Computed values

Crystal & Case & Method & Distance between the silicon solute and its closest copper neighbor [Å] & QTAIM charge of the Si solute [e] & Site volume of the Si solute from Voronoi tessellation [Å^3] \\
\hline
Si at the Σ27 (115)[1-10] symmetric tilt grain boundary in fcc Cu & most stable site, one solute atom per 1.00 nm² & DFT-r2SCAN & 2.39 & 0.13 & 11.2 \\